{"compound": "MgBa2Te3", "space_group": "Pnma, #62", "method": "a photodiode's simulation (drift-diffusion, with HSE06's gap and AMSET on r2SCAN's bands)", "photodiode bandwidth [GHz]": 1.72, "bandwidth-efficiency product [GHz]": 1.72, "saturation current density [A/cm²]": 120.4, "quantum efficiency at 248 nm [%]": 100}
{"compound": "KCo2P2", "space_group": "I4/mmm", "method": "isotropic Eliashberg theory in r2SCAN", "superconducting temperature by isotropic Eliashberg theory in r2SCAN, with any correction for spin-orbit coupling [K]": 0.0}
{"compound": "carlfriesite (CaTe3O8)", "system": "(100) surface plane", "method": "r2SCAN", "ionization energy [eV]": 6.28}
{"compound": "CuMg4Y", "space_group": "Cmmm, #65", "method": "Meep, on r2SCAN", "wire-grid extinction ratio at 193 nm [dB]": 1.0, "wire-grid transmittance at 193 nm [%]": 19}